Calculated properties

NaNpN$_2$ (C2/m) | r2SCAN meta-GGA | splitting between the top valence band and the next same-spin band 0.00 eV
Mn$_3$In$_2$Cl$_8$ (C2/m) | r2SCAN+U+rVV10 | splitting between the top valence band and the next same-spin band 0.03 eV